Simulation summary

PBEsol on r²SCAN geometries gives the coherent twin boundary with (111) as the twin plane in C (carbon) (No. 227) (at a hole carrier density n_h of 2×10^20 cm^-3) (remark: not checked against measurements) a fault energy of 97.5 mJ/m².

PBEsol on r²SCAN geometries predicts that the (10-10) IDB* in AlN (aluminum nitride) (No. 186) (remark: not checked against measurements) has a fault energy of 252 mJ/m².

LDA on r²SCAN geometries predicts that the coherent twin boundary with (111) as the twin plane in ZnS (zinc sulfide) (No. 216) (rotation twin, p = 10×10²⁰ cm⁻³) (remark: not checked against measurements) has a fault energy of 8.8 mJ/m².

r2SCAN meta-GGA gives the two-layer Shockley-type stacking fault with the Zhdanov sequence (6,2) on (0001) in SiC (silicon carbide) (No. 186) (4H stacking, Zhdanov indices ordered towards the Si face, ε_⊥ = −3%, negative for compression, with work against the corresponding constant stress counted) (remark: not checked against measurements) a fault energy of -22.0 mJ/m².

r2SCAN meta-GGA gives the coherent twin boundary with (111) as the twin plane in ZnTe (zinc telluride) (No. 216) (rotation twin, p = 10×10²⁰ cm⁻³) (remark: not checked against measurements) a fault energy of 11.6 mJ/m².

LDA on r²SCAN geometries predicts that the intrinsic stacking fault (ISF) on (111) in BN (boron nitride) (No. 216) (at a hole carrier density n_h of 10×10^20 cm^-3) (remark: not checked against measurements) has a fault energy of 186 mJ/m².

r2SCAN meta-GGA gives the deformation-type intrinsic stacking fault (I2) on (0001) in Ti (titanium) (No. 194) (short supercell) (remark: this method missed its lab check on alloys) a fault energy of 345 mJ/m².

RPBE on r²SCAN geometries gives the complex stacking fault (combined antiphase boundary and intrinsic stacking fault) on (111) in Cu3 Pd1 (No. 221) (R = 1/6[11-2]) (remark: the same calculation in r2SCAN missed its lab check) a fault energy of 96.4 mJ/m².

PBEsol on r²SCAN geometries predicts that the coherent twin boundary with (111) as the twin plane in CdTe (cadmium telluride) (No. 216) (twin related by rotation about the plane normal, not by reflection) (remark: not checked against measurements) has a fault energy of 5.9 mJ/m².

PBEsol on r²SCAN geometries predicts that the coherent twin boundary with (111) as the twin plane in InAs (indium arsenide) (No. 216) (rotation twin, p = 2×10²⁰ cm⁻³) (remark: not checked against measurements) has a fault energy of 15.6 mJ/m².

PBEsol on r²SCAN geometries gives the intrinsic stacking fault (ISF) on (111) in Cu (copper) (No. 225) (short supercell) (remark: the same calculation in r2SCAN missed its lab check on alloys) a fault energy of 46.1 mJ/m².

PBEsol on r²SCAN geometries gives the (110) antiphase boundary in BAs (boron arsenide) (No. 216) (translated parallel to the fault from the ideal position, stretched 2% along both in-plane axes) (remark: not checked against measurements) a fault energy of 248 mJ/m².

PBEsol on r²SCAN geometries gives the intrinsic stacking fault (ISF) on (111) in Al (aluminum) (No. 225) (2% biaxial compressive strain in the plane) (remark: not checked against measurements) a fault energy of 127 mJ/m².

r2SCAN meta-GGA gives the coherent twin boundary with (111) as the twin plane in AlSb (aluminum antimonide) (No. 216) (rotational twin, free-electron concentration 2×10²⁰ cm⁻³) (remark: not checked against measurements) a fault energy of 13.0 mJ/m².

LDA on r²SCAN geometries predicts that the (110) antiphase boundary in GaP (gallium phosphide) (No. 216) (offset in-plane from the ideal structure, free-electron density n_e = 2×10²⁰/cm³) (remark: not checked against measurements) has a fault energy of 493 mJ/m².

LDA on r²SCAN geometries predicts that the (110) antiphase boundary in InP (indium phosphide) (No. 216) (after in-plane rigid-body translation from the ideal configuration) (remark: not checked against measurements) has a fault energy of 381 mJ/m².